Calculated properties

At the r2SCAN meta-GGA level, LaRhPdSn [P-3m1] shows an electrons per atom (filled shells, La 5d) of 2.0, a band centre from the Fermi level (filled shells, La 5d) of -2.47 eV, an electrons per atom (filled shells, La 4f) of 0.2, a band centre from the Fermi level (filled shells, La 4f) of -1.95 eV, an electrons per atom (filled shells, Rh 4d) of 8.4 and a band centre from the Fermi level (filled shells, Rh 4d) of -2.19 eV.